Calculated properties

[ωB97M-V/SMD//B3LYP-D4 with 12 explicit outer waters] [Pt(OH)6]²⁻(aq), octahedral, singlet: mean sum of IAO partial charges on the outer water molecules = -0.85 e
[r2SCAN-D4/SMD//B3LYP-D4 with no outer waters] aqueous conversion of [In(C5H5N)(H2O)5]³⁺ (octahedral, singlet, ligand bound by 1 ring N) to [In(C5H5N)(H2O)6]³⁺ (pentagonal bipyramidal, singlet, ligand bound by 1 ring N), balanced by liquid water; ligand, in any protonation state: pyridine (remark: not checked against measurements): standard ΔG at 25 °C = 15.3 kJ mol⁻¹
[r2SCAN] melt-quenched amorphous InGaZnO4 (quench rate 270 K/ps), H atom (neighbours Ga at 1.55 Å (which has 3 O); nearest O at 2.71 and 2.74 Å) at interstitial H (charge -1; as H on metal; nearest metals Ga at 1.6 Å, Zn at 3.0 Å, In at 3.0 Å, Zn at 3.1 Å and Ga at 3.2 Å) (remark: such values missed their lab check, which had only other elements; a learned potential made the glass; usually not the lowest form at this charge; includes a lasting rearrangement of the glass): ²H QCC (C_Q) = 0.079 MHz, η (EFG) = 0.04
[optB88-vdW//rev-vdW-DF2] the reaction Mo(cyclo[CCHCHCHCH])(CO)2(NO)* → Mo(CO)2(NO)* + cyclo[CCHCHCHCH]* on Mo(111) (remark: this method puts whole depositions too far uphill): energy of reaction with all species adsorbed separately = -0.52 eV
[HSE06 on r2SCAN geometries] amorphous indium zinc oxide with an atomic In:Zn ratio of 1:1, O atom (bonded to 2 In and 2 Zn; 2.94 Å from the defect) at an O vacancy (charge 0; the missing O was bonded to 3 In; nearest metals In at 1.8 Å, In at 1.9 Å, In at 2.7 Å, Zn at 3.0 Å and Zn at 3.3 Å) (remark: such values missed their lab check; a learned potential made the glass): electric quadrupole coupling constant C_Q of the O-17 nucleus = 3.49 MHz
[RPBE//rev-vdW-DF2] the reaction 2 Rh(acac)3(g) + 15/2 Al(CH3)2Cl(g) → Rh2Al5(s) + 5/2 AlCl3(g) + 6 CH3CHCH2(g) + 6 C2H4(g) + 3/2 C2H2(g) + 12 CO(g) + 12 H2(g), acac: acetylacetonate (remark: this method missed its lab check, putting depositions too far uphill): electronic contribution to the reaction energy = 18.70 eV, free energy of reaction, ΔGr, at 200 °C and a partial pressure of 1 bar for each gas = -4.60 eV, free energy of reaction, ΔGr, at 300 °C and a partial pressure of 1 bar for each gas = -8.72 eV, free energy of reaction, ΔGr, at 400 °C and a partial pressure of 1 bar for each gas = -12.82 eV
[PBEsol] In6 cluster on defective freestanding 1L-MoS2, with 1 of every 16 top-face S atoms missing, lowest form found, unreacted with the surface (remark: the same calculation in r2SCAN+rVV10 missed its lab check; a larger cell may hold a lower, longer shape; the flat form isn't level): energy released per atom on forming the adsorbed cluster from free gas-phase atoms (positive if exothermic) = 2.30 eV
[B2GP-PLYP-D3(BJ)//ωB97X-D3(BJ)] dissociative electron attachment to gas-phase MoO2Br yielding MoO2⁻ + Br (remark: not checked against measurements): thermochemical reaction threshold ΔE(0 K) = 2.19 eV
[transition-state theory on HSE06-D3(BJ)//r2SCAN+rVV10] Si(100)-(2×1) passivated with one F per dimer atom (two per dimer), etch step (*Ge)2(*SiF)SiF + HF(g) → (*Ge)2SiF2 + *SiHF (HF breaking the Si-Si dimer bond; Ge in place of two of the site's Si neighbours), 1.18 nm² cell (remark: r2SCAN+rVV10 missed its lab check on barriers): log10 r (r in s⁻¹ per free site) from the gas phase at 1 Torr, 25 °C = -18.3, log10 r (r in s⁻¹ per free site) from the gas phase at 1 Torr, 250 °C = -9.1, log10 r (r in s⁻¹ per free site) from the gas phase at 1 Torr, 600 °C = -4.1, common logarithm of the elementary-step rate constant in s⁻¹ at 25 °C, referenced to the adsorbed state = -11.9, common logarithm of the elementary-step rate constant in s⁻¹ at 250 °C, referenced to the adsorbed state = -1.4
[r2SCAN+rVV10 on rescaled PBEsol geometries] Ag [Fm-3m], Cl atom adsorption on the (111) surface, unreconstructed, with the A step (close-packed, with a square microfacet), on the vicinal (557) surface with terraces 14.1 Å wide, one Cl per 8.6 Å of step, with Cl in the terrace's middle, bonded to 2 Ag of the terrace (remark: not checked against measurements): energy relative to the most stable terrace site = 0.08 eV
[HSE06] ordered Hf0.5Zr0.5O2 [P-1], tantalum in an interstitial position (Ta_{i}), an ordered alloy: dNN(Ta–O) at q = +5 = 1.89 Å, dNN(Ta–O) at q = +4 = 1.95 Å, dNN(Ta–O) at q = +3 = 2.02 Å, dNN(Ta–O) at q = +2 = 2.07 Å, dNN(Ta–O) at q = +1 = 2.07 Å
[r2SCAN-D4/SMD//B3LYP-D4] the aqueous cleavage of the Si-N bond of Si(NH2)3-NHSiH3 (a cluster model of silicon nitride) by H2O2 (keeping its O-O bond), 3 further explicit waters, etchant at 1 mol/L, associative path (remark: this method missed its lab check): relative free energy of the product complex (PC) at 25 °C, with the sum of the isolated reactants set to zero = -49.8 kJ mol⁻¹
[harmonic transition-state theory on rev-vdW-DF2] SiBrCl(a) → SiCl(a) + Br(a) on the Si-terminated (111) face of TiSi2, Strukturbericht C54 (remark: this method missed its lab check on barriers; the saddle has no imaginary mode on a rigid slab; the saddle is mainly another motion than the bond's breaking): 200 °C forward rate constant, log10(k/s⁻¹) = 8.1, 300 °C forward rate constant, log10(k/s⁻¹) = 8.9, 400 °C forward rate constant, log10(k/s⁻¹) = 9.5, log10 kb (s⁻¹ per site, unit coverages) at 300 °C = 8.9
[ωB97M-V without VV10//ωB97X-D3(BJ)] gaseous SbH2Cl, name: chlorodihydridoantimony (remark: not checked against measurements): mean electronic polarisability at zero frequency = 8.59 Å^3
[harmonic transition-state theory on r2SCAN+rVV10//rev-vdW-DF2] CH3CH2CH2CH3* → CH3CH2CH2CH2* + H* on Al/Ni-terminated NiAl(110) (remark: the same calculation in rev-vdW-DF2 missed its lab check on barriers): 200 °C forward rate constant, log10(k/s⁻¹) = -0.2, 300 °C forward rate constant, log10(k/s⁻¹) = 1.9, 400 °C forward rate constant, log10(k/s⁻¹) = 3.4, log10 kb (s⁻¹ per site, unit coverages) at 300 °C = 6.9, base-10 logarithm of the reactive sticking coefficient at 300 °C = -10.5
[scalar-relativistic PBE0] an isolated pair of neutral Al and Ba atoms, lowest electronic state found, classical scattering by the repulsive part of the potential, by centre-of-mass energy (remark: not checked against measurements): elastic momentum-transfer cross section Qm at 100 eV = 4.60 Å², elastic momentum-transfer cross section Qm at 300 eV = 2.53 Å², elastic momentum-transfer cross section Qm at 1000 eV = 1.24 Å², elastic momentum-transfer cross section Qm at 3000 eV = 0.584 Å²
[HSE06 on r2SCAN geometries] In-Ga-Zn oxide (amorphous, 2:1:1 metal atomic ratio), O atom (bonded to 2 Ga and 1 Zn; 3.20 Å from the defect) at interstitial H (charge -1; as a hydroxyl; nearest metals Ga at 2.4 Å, In at 2.5 Å, In at 2.6 Å, Zn at 2.7 Å and In at 3.0 Å) (remark: such values missed their lab check; a learned potential made the glass; it may ionize in a larger cell; metals trap two of the electrons, and in HSE06 such forms are almost never as stable as charge +1): electric quadrupole coupling constant C_Q of the O-17 nucleus = 4.89 MHz
[a collision-limit estimate on ωB97M-V//PBE0-D3(BJ)] gas-phase reaction Ba(nacnac)2 → Ba(nacnac) + nacnac, nacnac: N,N'-dimethyl-2,4-pentanediiminato (remark: not checked against measurements): common logarithm of an upper bound on the high-pressure-limit rate constant in s⁻¹ at 200 °C = -21.1, common logarithm of an upper bound on the high-pressure-limit rate constant in s⁻¹ at 300 °C = -13.8, common logarithm of an upper bound on the high-pressure-limit rate constant in s⁻¹ at 400 °C = -8.7
[r2SCAN+rVV10//rev-vdW-DF2] N2(a) → 2 N(a) over Rh(111) predosed with Cl to 7.0 atoms/nm², 1.01 nm² cell (remark: the same calculation in rev-vdW-DF2 missed its lab check on clean surfaces' barriers; the layer rearranges into a higher form than its reference, and a lower one may exist; the slab's lower magnetic state isn't used): Ea from the adsorbed reactant = 3.33 eV, reverse Ea relative to isolated adsorbed products = 2.33 eV, Ea,app (from the gas-phase reactant) = 3.21 eV
[transition-state theory on r2SCAN+rVV10] amorphous Al2O3 surface bearing 7.2 OH groups per nm², reaction O-H* + HfCl4 → O-HfCl3* + HCl (first ligand exchange), 1.11 nm² cell (remark: this method missed its lab check on barriers; one patch of a glass that a learned potential made; other bonds change too; the products lie above the transition state; the saddle may be that of another motion): log k (base 10, s⁻¹) referenced to the adsorbed state, T = 100 °C = 3.8, log k (base 10, s⁻¹) referenced to the adsorbed state, T = 200 °C = 6.1, log k (base 10, s⁻¹) referenced to the adsorbed state, T = 300 °C = 7.6, log k (base 10, s⁻¹) referenced to the adsorbed state, T = 400 °C = 8.7
[r2SCAN+rVV10] La/Al co-doped SrTiO3 perovskite (1 La replacing Sr and 1 Al replacing Ti per 4 f.u.), lowest arrangement found, (001) film at +2% biaxial strain, space group P1, pseudocubic axes a ≤ b (remark: not checked against measurements; functionals disagree on how polar it is; for one orientation of the dopants; the cell is polar, so this may be a frozen ferroelectric's response; omits the quantum motion that keeps real SrTiO3 non-polar; includes local shifts around the defects): ionic polarization calculated from formal charges = 8.5 μC cm⁻²
[HSE06 ΔSCF on r2SCAN+rVV10 geometries] hydroxylated m-HfO2(-111) slab with 2.3 singly coordinated and 2.3 bridge-bonded OH groups per nm² of surface, O atom (in C6H18HfN3O3; bonded to 2 O) of the adsorbed product of the step O-Hf(NMe2)3* + O3 → O-Hf(NMe2)2(NMeCH2-OOOH)* (earlier: Hf(NMe2)4 binds at O-H and loses NMe2 as HNMe2), coverage 0.76 per nm² (remark: not checked against measurements; the product may have lower forms; less sure, as electrons probably drifted into a level that the hole pulls down): core-level O 1s binding-energy shift (relative to O bonded to 2 O in gaseous O3) = -7.82 eV
[r2SCAN] rearranged form of amorphous SiO2 with OH, recoil ejection of OH from the surface, kick along the outward normal to the group OH as a whole, which has 1 O-Si bond to the surface and whose O lies 0.31 Å below the highest atom, 1.45 nm² cell at 0 K (remark: a learned potential made the glass): O–Si bond length to the surface before the recoil = 1.62 Å, O-H bond length within the group (before the kick) = 0.96 Å, pre-recoil total Bader charge of the fragment = -0.79 e, q_Bader of the kicked O (before the kick) = -1.49 e, mean Bader charge on the bonded Si neighbors before the kick = 3.22 e
[HISS] near-interface H_i at the GaN(0001)/pseudomorphic Al0.5Ga0.5N interface, 2.4 Å into the Al0.5Ga0.5N from interface 1, the Ga face, (0001), of GaN against Al0.5Ga0.5N, bonded to 1 N at charge +1, bonded to 2 Al + 1 Ga at charge -1 (remark: one site in one model; a metastable level in HSE06; the same calculation in HSE06 missed its lab check): ε(0/-1) − E_VBM, GaN = 2.27 eV